First-principles data

formula & case & functional & remark & lowest site solution energy per atom referenced to gaseous S$_{2}$ in its triplet state [eV] \\
\hline
one additional S atom incorporated in an amorphous Ti$_{35}$Al$_{15}$N$_{50}$ matrix & in one cell, at the most stable site, with nearby atoms Al 2.33, Ti 2.46, Ti 2.50, Ti 2.55, Ti 2.57, Ti 2.69 Å away, without zero-point energy & r2SCAN & not checked against measurements; a most stable site has a host atom moved to another place, and a lower one may have been missed; a learned potential made the glass & -2.03 \\